[r2SCAN+rVV10] Nb₂TaTe₂ [I4/mmm]: ρ = 9.20 g/cm³, signed distance to the hull of all other phases (positive above) = 20 meV atom⁻¹, crystal binding energy relative to isolated atoms = 5.77 eV atom⁻¹, DOS at the Fermi level = 0.46 per eV per atom
[r2SCAN+rVV10] Cd₂MgLi₃As₃ [I4̄m2]: ρ = 4.56 g/cm³, signed distance to the hull of all other phases (positive above) = 2 meV atom⁻¹, crystal binding energy relative to isolated atoms = 2.73 eV atom⁻¹
[r2SCAN] InPdTh [P6̄2m]: ρ = 10.76 g/cm³, signed distance to the hull of all other phases (positive above) = -53 meV atom⁻¹, crystal binding energy relative to isolated atoms = 4.96 eV atom⁻¹, DOS at the Fermi level = 0.48 per eV per atom
[r2SCAN+rVV10] AcLaI₂Br₄ [Pm]: ρ = 5.60 g/cm³, signed distance to the hull of all other phases (positive above) = 14 meV atom⁻¹, crystal binding energy relative to isolated atoms = 4.27 eV atom⁻¹
[r2SCAN] CuPS [Pnma]: ρ = 4.05 g/cm³, signed distance to the hull of all other phases (positive above) = 3 meV atom⁻¹, crystal binding energy relative to isolated atoms = 3.71 eV atom⁻¹
[r2SCAN] HfIr3B [Pm-3m]: ρ = 17.97 g/cm³, signed distance to the hull of all other phases (positive above) = 209 meV atom⁻¹, crystal binding energy relative to isolated atoms = 7.42 eV atom⁻¹, DOS at the Fermi level = 0.07 per eV per atom
[r2SCAN+rVV10] TaLi₃Se₄ [P4̄3m]: ρ = 3.64 g/cm³, signed distance to the hull of all other phases (positive above) = 52 meV atom⁻¹, crystal binding energy relative to isolated atoms = 4.13 eV atom⁻¹
[r2SCAN] RhO2 [Pa-3]: ρ = 7.89 g/cm³, signed distance to the hull of all other phases (positive above) = 56 meV atom⁻¹, crystal binding energy relative to isolated atoms = 4.61 eV atom⁻¹, DOS at the Fermi level = 0.33 per eV per atom; vs experiment: RhO2 (P42/mnm): density = 7.2 g/cm³